First-principles data

We ran DFT-HSE06 on Hf(V) (13-fold site) in PV2 in Pnma (1/16 substitution) and found that its substitution energy E_sub is -0.43 eV.
When F(O) (site 1 of 3) in γ-O5Ti3 (1/20 substitution) is calculated with DFT-PBEsol (remark: doubtful: this method may have relaxed the cell to another structure than the given one), the substitution energy E_sub is 0.57 eV.
We ran DFT-r2SCAN on Ta(Zn) in stannite Cu2GeTe4Zn (1/4 substitution) and found that its substitution energy E_sub is 1.94 eV.
When N(S) (site 3 of 3) in S4Sc8Se3 in C2/m (1/8 substitution) is calculated with DFT-r2SCAN, the substitution energy E_sub is 0.84 eV.
When Nb(Ta) (site 2 of 2) in Mo8Ta3 in C2/m (1/9 substitution) is calculated with rev-vdW-DF2 (remark: doubtful: it includes the strain energy of another functional's geometry), the substitution energy E_sub is 0.20 eV.
When Se substituting for S (site 1 of 4) in SnPtS4 in P-3m1 (1 in 24) is calculated with HSE06+D3(BJ) (remark: doubtful: it includes the strain energy of another functional's geometry), the substitution energy E_sub is 0.32 eV.
We ran DFT-r2SCAN on Cu(Pt) in Ba2LiO6Pt in Fm-3m (1/4 substitution) and found that its substitution energy E_sub is 3.10 eV.
We ran DFT-HSE06 on Mg substituting for Sr in scheelite-type SrMoO4 in I41/a (1 in 4) and found that its substitution energy E_sub is 2.49 eV.
When Nb(Zr) in AlB2-type B2Zr in P6/mmm (1/8 substitution) is calculated with rev-vdW-DF2 (remark: doubtful: it includes the strain energy of another functional's geometry), the substitution energy E_sub is 0.91 eV.
We ran r2SCAN+rVV10+SOC on Sb substituting for As in AsP3 in Cm (1 in 12) and found that its substitution energy E_sub is 0.34 eV.
We ran DFT-r2SCAN on Al(Ag) in chalcopyrite AgGaTe2 (1/8 substitution) (remark: doubtful) and found that its substitution energy E_sub is 1.32 eV.
We ran DFT-r2SCAN on Al(Ge) (10-fold site) in Ge5La in Immm (1/20 substitution) and found that its substitution energy E_sub is -0.14 eV.